Calculated properties

Within PET-OMat-S (machine-learned potential), CaNiSi3 (space group I4mm) is found to have a volume of 16.2 Å³/atom.

orthorhombic GaCuZr(100) surface (space group Pnma, No. 62) (thickness t = 6.5 Å) was studied in hybrid DFT (HSE06), where its density of states within about 0.2 eV of the Fermi level equals 0.570 states/eV per atom.

Sc5Ru4Pt (space group P4/mmm) was studied in hybrid DFT (HSE06), where its density of states within about 0.2 eV of the Fermi level equals 0.379 states/eV per atom.

Within DFT-PBEsol, a Mo_In center in trigonal InSb (space group P3m1, No. 156) (1 out of 18) (remark: doubtful: the moment doesn't fit the electron count, so bands are partly filled on this k-mesh) is found to have a net spin moment of the cell of 2.001 μB and a largest spin moment on one atom of 1.409 μB.

An Y_La center in hexagonal InNi2La (space group P63/mmc, No. 194) (1 out of 8) was studied in optB88-vdW (remark: doubtful: it includes the strain energy of another functional's geometry), where its substitution energy equals -0.15 eV.

Within hybrid DFT (HSE06), O substituting for N in pyrite-type GeN2 (space group Pa-3) (1 in 16) (remark: doubtful: it includes the strain energy of another functional's geometry) is found to have a substitution energy of -0.56 eV.

Within r2SCAN+SOC, cubic Ga2PdRu(110) surface (space group Fm-3m, No. 225) (thickness t = 8.5 Å) (remark: doubtful: it includes the strain energy of another functional's geometry) is found to have a surface energy of 1.26 J/m2.

Within hybrid DFT (HSE06), BaMnFeP2 (space group I-4m2) is found to have a calculated band gap of 0.00 eV.